Simulation summary

We ran DFT-HSE06 on a slab model of the (101) surface of Pd2Pt4Mg2B (about 9 Å thick ({111} on the underlying cubic axes), with Cd for the outermost Mg) and found that its work function is 5.0 eV.

When the (110) surface of ZrTiMoPd in F-43m (4.5 Å film) is calculated with mBEEF, the work function is 4.0 eV.

When the (100) surface plane of GaNi2V in I4/mmm (3.9 Å film) is calculated with MGGAC, the work function is 4.9 eV.

We ran DFT-PBEsol on the (010) surface plane of Y5CaSe6 in C2/m (6.0 Å film) and found that its work function is 2.9 eV.